Calculated properties

Crystal & Symmetry & Functional & Result \\
\hline
Sc4AuSnN & Cmcm & r²SCAN & mean atoms-in-molecules (AIM) charge on Sc 1.59 e; mean atoms-in-molecules (AIM) charge on Au -2.34 e; mean atoms-in-molecules (AIM) charge on Sn -2.04 e; mean atoms-in-molecules (AIM) charge on N -1.97 e \\
Sc8PdCu2 intermetallic & C2/m & r²SCAN & mean atoms-in-molecules (AIM) charge on Sc 1.17 e; mean atoms-in-molecules (AIM) charge on Pd -3.39 e; mean atoms-in-molecules (AIM) charge on Cu -3.00 e \\
zirconium platinum sulfide (Zr3PtS) & Cmcm & r²SCAN & mean atoms-in-molecules (AIM) charge on Zr 1.43 e; mean atoms-in-molecules (AIM) charge on Pt -2.50 e; mean atoms-in-molecules (AIM) charge on S -1.78 e \\
FeSn2F6 & P21/c & r²SCAN+U & mean atoms-in-molecules (AIM) charge on Fe 1.59 e; mean atoms-in-molecules (AIM) charge on Sn 1.59 e; mean atoms-in-molecules (AIM) charge on F -0.79 e \\
MgGa6Al3 intermetallic & P21/m & r²SCAN & mean atoms-in-molecules (AIM) charge on Mg 1.54 e; mean atoms-in-molecules (AIM) charge on Ga -0.55 e; mean atoms-in-molecules (AIM) charge on Al 0.58 e \\
Ni2CuAuN & P4/mmm & r²SCAN & mean atoms-in-molecules (AIM) charge on Ni 0.56 e; mean atoms-in-molecules (AIM) charge on Cu 0.62 e; mean atoms-in-molecules (AIM) charge on Au -0.52 e; mean atoms-in-molecules (AIM) charge on N -1.22 e \\
barium telluride (BaTe2) & Pnma & r²SCAN+rVV10 & mean atoms-in-molecules (AIM) charge on Ba 1.37 e; mean atoms-in-molecules (AIM) charge on Te -0.68 e \\
orthorhombic beta-NaVO(PO4) & - & r²SCAN+U & mean atoms-in-molecules (AIM) charge on Na 0.88 e; mean atoms-in-molecules (AIM) charge on V 2.23 e; mean atoms-in-molecules (AIM) charge on P 3.89 e; mean atoms-in-molecules (AIM) charge on O -1.40 e \\
Sr4Au9In13 & P-6m2 & r²SCAN & mean atoms-in-molecules (AIM) charge on Sr 1.44 e; mean atoms-in-molecules (AIM) charge on Au -1.17 e; mean atoms-in-molecules (AIM) charge on In 0.37 e \\
stibnite-type BiSbSe3 & - & r²SCAN+rVV10 & mean atoms-in-molecules (AIM) charge on Bi 1.13 e; mean atoms-in-molecules (AIM) charge on Sb 1.01 e; mean atoms-in-molecules (AIM) charge on Se -0.71 e \\
strontium bismuth iron oxide (Sr2BiFeO6) & Fm-3m & r²SCAN+U & mean atoms-in-molecules (AIM) charge on Sr 1.65 e; mean atoms-in-molecules (AIM) charge on Bi 2.60 e; mean atoms-in-molecules (AIM) charge on Fe 1.97 e; mean atoms-in-molecules (AIM) charge on O -1.31 e \\
C9H6AuClN3PS3 & P-1 & r²SCAN+rVV10 & mean atoms-in-molecules (AIM) charge on Cl -0.56 e \\
cesium calcium cerium sulfide (Cs2CaCe2S6) & C2/m & r²SCAN+rVV10 & mean atoms-in-molecules (AIM) charge on Cs 0.82 e; mean atoms-in-molecules (AIM) charge on Ca 1.52 e; mean atoms-in-molecules (AIM) charge on Ce 1.97 e; mean atoms-in-molecules (AIM) charge on S -1.18 e \\
K2SbCl5 & P21/c & r²SCAN+rVV10 & mean atoms-in-molecules (AIM) charge on K 0.87 e; mean atoms-in-molecules (AIM) charge on Sb 1.67 e; mean atoms-in-molecules (AIM) charge on Cl -0.68 e \\
gallium fluoride (GaF3) & Cmcm & r²SCAN & mean atoms-in-molecules (AIM) charge on Ga 2.25 e; mean atoms-in-molecules (AIM) charge on F -0.75 e \\
Ag4OF2 & I4/mmm & r²SCAN & mean atoms-in-molecules (AIM) charge on Ag 0.63 e; mean atoms-in-molecules (AIM) charge on O -1.04 e; mean atoms-in-molecules (AIM) charge on F -0.74 e \\